- V2Fe3RuBeSi (Pmm2), double counting: fixed, bands: pbesol, kelvin: 600: PBEsol+DMFT at 600 K with a fixed double counting spectral weight on magnetic ions normalised to the total at the poorer edge of the DMFT energy gap, assigned 0 if there is no gap or a broad band sets it 0.00 %